{"compound": "Ba₂ThAs₂Se", "space_group": "R-3m", "method": "r2SCAN+rVV10", "volume [Å³ per atom]": 33}
{"compound": "(SF₆)(F₂)", "space_group": "C2/c", "system": "(201) surface", "method": "r2SCAN+rVV10", "surface energy [J/m²]": 0.1}
{"compound": "Ni3Ta7O20", "space_group": "Cmm2", "method": "DFT-r2SCAN", "remark": "the magnetic order is undecided", "net moment [μB per atom]": 0.2}
{"compound": "Ni₅O₆", "space_group": "C2/m", "method": "DFT-HSE06", "energy of formation [eV per atom]": -1.3}